With MACE-MPA-0 (machine-learned potential), we obtain for Zr2CoPtCu2Ga2 in P-4m2 (remark: doubtful: it relaxed to a cell whose proportions differ from the given one's by over 8%) a shear modulus (Hill average) of 26.21 GPa, a Young's modulus (Hill average) of 74.41 GPa, an elastic constant C11 of 184.1 GPa, an elastic constant C12 of 122.6 GPa, an elastic constant C13 of 152.9 GPa and an elastic constant C33 of 168.3 GPa.